Task: estimate the HSE06 result for CaB₂C₆ (Fmm2, orthorhombic).
Answer: calculated least direct gap 1.04 eV, density 2.17 g/cm³ and energy above competing phases 42 meV/atom

Q: What does r²SCAN's bands fitted to HSE06's (with spin-orbit coupling) give for Cs4Ti3S14 (C2/c)?
A: The band gap of the bands used, in HSE06 with spin-orbit coupling, negative for an overlap is 2.28 eV.

Q: What does r2SCAN give for the (202̄5) face of nickel silicide (Ni₂Si₃) (P6₃/mmc, hexagonal) (spin-restricted)?
A: The surface energy is 1.72 J/m².

Q: What does r2SCAN give for the Li-Ca-Zn compound Li₂Ca₆Zn (Fmmm, orthorhombic)?
A: The density is 1.76 g/cm³, the energy above competing phases is 24 meV/atom, the cohesive energy is 1.95 eV/atom and the states at Fermi level is 0.99 per eV per atom.